Fe₈Co intermetallic (I4/mmm, tetragonal) / DFT (r2SCAN) / lattice parameter a 8.563 Å / lattice constant c 2.855 Å
Rh₇Pt₅ intermetallic (C2/m, monoclinic), substitutional Au on the Pt site (next to 3 Pt and 9 Rh), 10% Au / DFT-LDA / density of states within about 0.4 eV of the Fermi energy 1.588 states/eV per atom
Ba₂Ag₃ZnAl₄ intermetallic (P4̄m2, tetragonal), neutral Ba vacancy, 40-atom cell / optPBE-vdW / density of states within about 0.4 eV of the Fermi energy 0.602 states/eV per atom
indium (In) (I4/mmm, tetragonal), Ni at a substitutional site, 1 in 32 / hybrid DFT (HSE06) / ΔE_sub 0.48 eV
Rh₂Ge (rhodium germanide), slab cut parallel to the (100) plane, about 11 Å thick, with Co for the outermost Rh / DFT (r2SCAN) / net spin moment 0.25 Bohr magnetons per atom
Pb₇S₆Te (R3̄m, rhombohedral) / DFT-LDA / formation enthalpy -0.57 eV per atom
IrCo₂ intermetallic (P6̄m2, hexagonal), (112̄0) face, 5.2 Å film / HISS (remark: not the ground state; doubtful) / work function Φ 4.59 eV
HfNbAu intermetallic (P4/nmm, tetragonal), neutral Nb vacancy, 24-atom cell, from the pure elements / DFT (r2SCAN) / E_f 2.85 eV
Ta₄Mo₂RuCo intermetallic (R3̄m, rhombohedral), substitutional Ti on the Mo site, 1 in 8 / DFT (PBEsol) / density of states within about 0.4 eV of the Fermi energy 0.602 states/eV per atom / spin polarization P close to the Fermi level 19.58 % / total spin magnetic moment of the cell 3.976 μ_B / largest local spin magnetic moment μ_spin 0.956 μ_B
Ca₂Sc₂Sb₂P (I4/mmm, tetragonal), neutral P on the Sb site, 35-atom cell / r²SCAN+D3(BJ) / density of states within about 0.4 eV of the Fermi energy 0.562 states/eV per atom
Mg4CdZnSe6 (P2/m), neutral Se vacancy (site 4 of 4), 24-atom cell, from the pure elements / hybrid DFT (HSE06) (remark: doubtful: it includes the strain energy of another functional's geometry) / E_f 4.18 eV
Nb₁₂AlSi₅C₆ (P6̄2m, hexagonal) / DFT (r2SCAN) / formation enthalpy -0.63 eV per atom
HfPd₂Ag intermetallic (P4/mmm, tetragonal), neutral H interstitial, 32-atom cell, from the pure elements / r²SCAN+D3(BJ)-ATM+SOC (remark: doubtful: it includes the strain energy of another functional's geometry) / E_f 0.27 eV
4H-silicon carbide, substitutional Ag on the Si site (site 1 of 2), 2.78% Ag / PBEsol+D3(BJ) (remark: doubtful: the moment doesn't fit the electron count, so bands are partly filled on this k-mesh) / total spin magnetic moment of the cell 1.103 μ_B / largest local spin magnetic moment μ_spin 0.174 μ_B
TlInSe (thallium indium selenide) (C2/m, monoclinic), (100) face, 21.6 Å film / hybrid DFT (HSE06) (remark: doubtful: it includes the strain energy of another functional's geometry) / surface energy σ 0.15 J/m²
Zr₄AlC₂Sb(112̄0) (P6̄m2, hexagonal), 6.7 Å film / DFT-LDA / density of states within about 0.2 eV of the Fermi energy 0.659 states/eV per atom
chalcopyrite silver gallium selenide (I4̄2d, tetragonal), substitutional Hg on the Ag site, 1 in 10 / DFT (r2SCAN) / lattice parameter a 6.050 Å / lattice constant c 11.02 Å / mean dopant-site bond length (CN = 4) 2.778 Å / relative change in volume per atom 1.334 %
YSc₂Pd₄Zn intermetallic (R3̄m, rhombohedral) / r²SCAN+SOC / density of states within about 0.2 eV of the Fermi energy 0.652 states/eV per atom
yttrium scandate (YScO₃) (R3̄, rhombohedral), (101̄1) face, 13.6 Å film / hybrid DFT (HSE06) / electron affinity χ 1.22 eV
NbSn₂PtS₈ (niobium tin platinum sulfide) (P2/m, monoclinic), isolated sheet, 2 layers / r²SCAN+D3(BJ)+SOC / calculated bandgap 0.00 eV
ordered SrTe₂.₅Se₀.₅ (Cmm2, orthorhombic) / hybrid DFT (HSE06) / median of the energy distribution of optical transitions 3.888 eV / mixing enthalpy with respect to P4̄21m SrTe₃ and P4̄21m SrSe₃ 30.44 meV/atom
CsCdTlCl₆ (cesium cadmium thallium chloride) (P312, trigonal), (112̄0) face, 13.6 Å film / r²SCAN+D3(BJ)-ATM / surface energy σ 0.20 J/m²
Y4RuCu3, (110) film, about 7 Å thick, with Zn for the outermost Cu / hybrid DFT (HSE06) / work function Φ 3.62 eV
Ni₂Sn₃ intermetallic, slab cut parallel to the (0001) plane, about 12 Å thick, with Al for the outermost Sn / DFT (PBEsol) (remark: doubtful) / density of states within about 0.2 eV of the Fermi energy 0.473 states/eV per atom
Zr₈N₂O(010) (C2/m, monoclinic), 11.5 Å film / DFT (r2SCAN) / mean distance to the closest neighbouring atom 2.192 Å / vertical distance between the film's topmost and bottommost nuclei 10.82 Å / shortest interatomic distance 2.141 Å
Ta₂Nb₂RuCo₇ intermetallic (C2/m, monoclinic), substitutional Pt on the Co site (site 3 of 4), 1 in 21 / DFT (PBEsol) / lattice parameter a 8.354 Å / b 4.733 Å / lattice constant c 8.201 Å / mean dopant-site bond length (CN = 6) 2.469 Å / relative change in volume per atom 1.342 %
Pt4AuCu (P4/mmm), (110) surface, 7.8 Å film / r²SCAN+SOC / calculated bandgap 0.00 eV
Ba2SrMg (P4/mmm), Pb substituting for Mg, 1 in 8 / DFT (r2SCAN) / density of states within about 0.4 eV of the Fermi energy 1.156 states/eV per atom
Ti₄RuCoCu₂ intermetallic (P4mm, tetragonal) / DFT (PBEsol) / net spin moment 0.09 Bohr magnetons per atom
Ti₂CSi (P6₃/mmc, hexagonal), substitutional Sn on the Si site, 1 in 8 / mTASK / density of states within about 0.4 eV of the Fermi energy 0.337 states/eV per atom
SrPt2CuSi2 (P-3m1), (10-10) surface, 10.8 Å film / DFT (PBEsol) / work function Φ 4.58 eV
PbSnSeTe (R3̄m, rhombohedral), substitutional S on the Te site (next to 6 Sn), 1 in 8 / DFT (r2SCAN) (remark: doubtful: the cells may differ in a second way, such as a distortion that only some of them made, so their differences needn't come from the stated change) / ΔE_sub -0.27 eV